Crystal, Space group, Case, Theory, Remark, Result
reaction 5/2 AlH3(N(CH3)3)(g) + 1/2 [RuF5]2(g) → Ru(s) + 5/2 AlHF2(g) + 5/2 N(CH3)3(g) + 5/2 H2(g), -, -, rev-vdW-DF2, "this method missed its lab check, putting depositions too far uphill", ΔE_elec of reaction -8.94 eV; reaction Gibbs energy at 200 °C with all gaseous species at partial pressures of 1 bar -12.23 eV; reaction Gibbs energy at 300 °C with all gaseous species at partial pressures of 1 bar -12.86 eV; reaction Gibbs energy at 400 °C with all gaseous species at partial pressures of 1 bar -13.48 eV
a-InGaZnO4 cooled at a rate of 270 × 10¹² K/s, -, "Zn atom (bonded to 5 O at 1.99 to 2.20 Å), defect-free, melt-quenched sample 7", LAK on r2SCAN geometries, such values missed their lab check; a learned potential made the glass, C_Q(⁶⁷Zn) 22.9 MHz
"initially bare Si0.5Ge0.5(100), with buckled dimers (p(2×2)), after adsorbing 3.3 Br per nm²", -, "removal of one surface atom as GeBr4(g), 1.23 nm² slab cell", RPBE//r2SCAN+rVV10, not checked against measurements; an upper bound; one random arrangement of the alloy, "ΔE_removal at the most favorable site found, with any ligands drawn from the surface 4.94 eV"
gaseous ZrCp2(OMe)2, -, -, PBE0-D3(BJ), -, molecular dipole 0.74 D; energy of the highest occupied molecular orbital -6.26 eV; calculated H-L gap 6.00 eV; E_ZPE 660.3 kJ mol⁻¹; S°(298 K) 547 J/(mol K); harmonic frequency of the strongest IR band 1204 cm^-1
stack of monoclinic ZrO2(010) between TiN(001) electrodes, -, at interface 2, DFT (PBEsol), one small model of the interface; the same calculation in HSE06 failed its lab check on electron barriers, hole barrier height from the Fermi level to the oxide VBM 3.31 eV
amorphous ternary oxide containing indium and zinc in a mole ratio of 1 to 2, -, "In atom (bonded to 5 O at 2.04 to 2.26 Å), defect-free, melt-quenched sample 1", LAK on r2SCAN geometries, "such values missed their lab check, which had only other elements; a learned potential made the glass", ¹¹⁵In quadrupolar coupling constant C_Q -234 MHz
monoclinic ZrO2, P21/c, "Te on O's site, on the O site with 3 Zr neighbours at a mean 2.09 Å, net spin 1 μB at charge +1 and 0 μB at charge 0", DD-r2SCAN, "it has rearranged away from the named sites; one charge is never the lowest (negative U); the host also self-traps holes; from an extrapolated curve; such barriers missed their lab check, and real ones can be far lower", "ΔE_b for hole capture, q = 0 (classical, from potential energy curves along the configuration coordinate) 1.70 eV"
solid W(C11H11)(allyl)(CO)2 (C11H11 has SMILES Cc1ccc(C)[c-]2cccc12), -, "molecular crystal, P21/c symmetry, primitive-cell Z = 4, hypothetical structure with the Mo analogue as template", r2SCAN-D4//rev-vdW-DF2, the same calculation in rev-vdW-DF2 missed its lab check on differences between like compounds, electronic sublimation energy (no vibrational corrections) 112.9 kJ mol⁻¹; ΔH_sub(298 K) estimated as ΔE_static − 2RT 108.0 kJ mol⁻¹; D4 dispersion contribution to the static sublimation energy 67.7 kJ mol⁻¹
CH3CH2CHCH2/Rh(111) adsorption system, -, -, rev-vdW-DF2, -, "ZPE change on adsorption -0.05 eV; total net Bader charge summed over the adsorbate atoms -0.10 e; ΔWF on adsorption, 1.01 nm² per adsorbate -0.83 eV; highest harmonic wavenumber of the adsorbate 3018 cm^-1"
Al3Ti, I4/mmm, "jump of one host Al atom into a neighboring Al vacancy, 2.71 Å jump with fractional vector -0.5, -0.5, 0, from the 4d Al site to an equivalent one, D022 structure", PBEsol + a wind-force scattering model, the same calculation in r2SCAN missed its lab check; the scattering model may not suit this case; its sign is often wrong in transition metals, "wind effective valence times resistivity, K, with the current parallel to the atomic jump (negative sign for a wind force along the electron flow) -122 μΩ-cm"
single gas-phase pair of neutral P and Kr atoms, -, "lowest-lying state found, measured from the free-atom dissociation limit", scalar-relativistic PBE0, not checked against measurements, interaction energy ΔE_int at 0.5 Å 1104.5 eV; interaction energy ΔE_int at 0.6 Å 620.6 eV; interaction energy ΔE_int at 0.7 Å 375.1 eV; interaction energy ΔE_int at 0.8 Å 243.4 eV; interaction energy ΔE_int at 0.9 Å 165.3 eV; interaction energy ΔE_int at 1 Å 113.1 eV
single gas-phase pair of neutral Na and Tc atoms, -, "lowest electronic state found, head-on collision, vs. center-of-mass energy", scalar-relativistic LDA, not checked against measurements, closest-approach distance at 1000 eV 0.4897 Å; closest-approach distance at 3000 eV 0.3215 Å
"amorphous mixed oxide of indium, gallium and zinc in the atomic proportions 2:1:2", -, "Ga atom (bonded to 4 O; 2.31 Å from the defect) at an O vacancy holding two H (charge +2; as one H on metal and a hydroxyl; the missing O was bonded to 2 In, 1 Ga and 1 Zn; nearest metals Zn at 1.9 Å, In at 2.2 Å, Ga at 2.4 Å, In at 2.6 Å and Zn at 3.2 Å)", LAK on r2SCAN geometries, such values missed their lab check; a learned potential made the glass, ⁷¹Ga quadrupolar coupling constant C_Q 9.1 MHz
a-InGaZnO (In:Ga:Zn = 2:1:3) with one O atom replaced by N, -, "O site, originally CN = 4 with r(Zn–O) = 1.94, 1.97 Å and r(In–O) = 2.12, 2.27 Å", HISS, "a learned potential made the glass; not checked against measurements, and a related check on crystals missed; a single hole may be bound too weakly; one site in one model", effective correlation energy U 0.13 eV
the gas-phase dissociation SiMe(OH) → Si(OH) + CH3, -, -, PBE0-D3(BJ)//ωB97X-D3(BJ), not checked against measurements, bond dissociation energy D_0 3.07 eV
β-silicon nitride, -, "N_Si, charge +2, spin 1/2, about Cs symmetry, nucleus: Si with 4 N at 1.72 to 1.73 Å, 1.72 Å from the atom with the most spin, the higher in isotropic coupling's size of 2 such", hybrid DFT (HSE06), the isotropic part lacks core polarization, eigenvalue of A(²⁹Si) closest to zero 31.4 MHz; ²⁹Si principal hyperfine coupling constant (intermediate in magnitude) 32.1 MHz; largest-magnitude principal value of the ²⁹Si hyperfine tensor 33.3 MHz